First-principles data

atomic F adsorbed on clean Ru(0001), coverage 0.99 per nm² by RPBE => shortest bond from adsorbate F to surface Ru 2.29 Å